DFT results

At the r²SCAN+rVV10 level, a C atom (bonded to 3 H and C; one of 8 alike) of intact adsorbed Hf(OiPr)4 on α-cristobalite SiO2(101) slab with single (Q3) silanols at a coverage of 4.9 nm⁻² (coverage 0.61 per nm²) (remark: at best metastable, as a reacted form is lower) shows an internuclear distance of the carbon-hydrogen bond of 1.09 angstrom, a d_C-C of 1.52 angstrom and a z − z(top heavy atom of the adsorbate-free surface) of 3.8 angstrom. At the r²SCAN+rVV10 level, the reaction SiH2I2 → SiHI2* + H* at a full inhibitor layer of aniline (bound by aniline → C6H6N* + ½ H2; 5.4 per nm²), less one molecule per cell, on clean (111) facet of Cu (1.48 nm² cell) (remark: not checked against measurements; the top may be a constrained point on the way into the layer) shows an energy of the transition state with respect to the separated reactants of 0.07 eV and a TS energy on the inhibited surface relative to that on the uninhibited surface, each at its best site of 1.32 eV. At the ωB97M-V//ωB97X-D3(BJ) level, gaseous BCl3(OMe2) (name: trichloro(dimethyl ether)boron) shows a weight of C-centered 2p orbitals in the fragmented anion's excess-electron orbital of 99 % and a root-mean-square (RMS) radius of the attached electron's orbital in the fragmented anion of 1.2 angstrom. At the r2SCAN level, the twin boundary on the (312) plane of β-Sn (remark: not checked against measurements; r2SCAN puts another bulk phase lower; may depend on the cell's size) shows a work of separation W_sep to relaxed, clean crystal surfaces of 0.86 J/m^2. At the rev-vdW-DF2 level, the SiH3 overlayer on NiSi(010) (mixed Ni/Si termination, b < a < c) (1.16 nm² cell) shows a work function for an areal density of 3.5 adsorbates per nm² of 4.65 eV, a mean Bader charge per adsorbate at 3.5 per nm² of -0.03 e, a work function for an areal density of 4.3 adsorbates per nm² of 4.54 eV, a mean Bader charge per adsorbate at 4.3 per nm² of -0.09 e, a work function for an areal density of 5.2 adsorbates per nm² of 4.61 eV and a mean Bader charge per adsorbate at 5.2 per nm² of -0.08 e. According to PBEsol, the band of the bend of SiH bonded to three Si (4 modes per cell) at the reacting site before the step SiH2Cl2(g) → SiH2Cl* + Cl* (at two bonded surface atoms (bare Si and bare Si)) on otherwise hydrogen-terminated Si(110) surface (1.3 nm² cell) (remark: not checked against measurements; rough, from few k-points) has an infrared intensity per cell, sum of the two in-plane polarizations of 1100 km/mol. At the B3LYP-D4/C-PCM level, the fourth transition state in the aqueous cleavage of the Si-N bond of Si(NH2)2F-NHSiH3 (a cluster model of silicon nitride) by acid hydrolysis with H3O⁺ (2 further explicit waters, etchant at 1 mol/L, associative path; at this point: 2 H transfers) shows a Si–N distance to the leaving group of 1.852 angstrom and a magnitude of the unstable-mode frequency of 764 cm-1. At the transition-state theory on r²SCAN+rVV10 level, the reaction [C5H4N]* + Ru(tmm)(CO)3 → [C5H4N]Ru(tmm)(CO)2* + CO (Ru(tmm)(CO)3 = tricarbonyl(trimethylenemethane)ruthenium) at a full inhibitor layer of pyridine (bound by pyridine → C5H4N* + ½ H2; 4.5 per nm²), less one molecule per cell, on bare TiN(100) surface (1.78 nm² cell, gas at 10 Pa) (remark: not checked against measurements; from a constrained structure, not a true saddle; the final products' energy is unknown; with estimated vibrations) shows a log10 of the net rate per site in s⁻¹ at 150 °C, ignoring competing reactions of -53.0, a log10 of the net rate per site in s⁻¹ at 250 °C, ignoring competing reactions of -43.3 and a log10 of the net rate per site in s⁻¹ at 350 °C, ignoring competing reactions of -36.7. According to r2SCAN, low-density a-InGaZnO4 containing one V_O, ρ = 4.75 g cm⁻³ (mean over O sites bonded to 1 In + 1 Ga + 2 Zn) (remark: a learned potential made the glass; not checked against measurements) has an energy relative to the mean O site, charge state +2 of 0.01 eV. According to ωB97X-D3(BJ), the transition state of the gas-phase protolysis WOCl4 + CH3OH → WO(CH3O)Cl3 + HCl (singlet path) has an abs(ν_imag) of 871 cm-1 and a Hirshfeld fragment charge (first reactant) of -0.12 e. At the r²SCAN+rVV10 level, the reaction Hf(NMe2)4 → C8H23HfN4* + H* (by C-H scission; Hf(NMe2)4 = tetrakis(dimethylamido)hafnium) at a full inhibitor layer of 2,2,6,6-tetramethyl-3,5-heptanedione (enol) (bound by Hthd → C11H19O2* + ½ H2; 1.9 per nm²) on bare Ru(0001) (1.57 nm² cell) (remark: not checked against measurements; a product has no bond to the surface, and might desorb) shows a ΔE, separated reactants → adsorbed products of 0.42 eV. According to transition-state theory on ωB97M-V//r²SCAN+rVV10, isopropoxodimethylaluminium adsorbed on a full inhibitor layer of (dimethylamino)trimethylsilane (bound by SiMe3(NMe2) + H* → SiC3H9* + C2H7N; 2.7 per nm²), less one molecule per cell, on amorphous Al2O3 with 7.2 OH per nm² (1.11 nm² cell, gas at 10 Pa) (remark: not checked against measurements; one patch of a glass that a learned potential made; the slab has a lower form; with estimated vibrations) has a log10 of the equilibrium fractional coverage by the intact molecule at 250 °C, ignoring reactions of 0.0.